First-principles data

When NbS4W (space group #187) is calculated with PBE+D3(BJ), the volume is 18.0 Å³/atom.

We ran DFT (PBEsol) on HfNb2TiO8 (space group Cmm2) (+4.5% biaxial strain in the (010) plane) and found that its volume is 12.4 Å³/atom.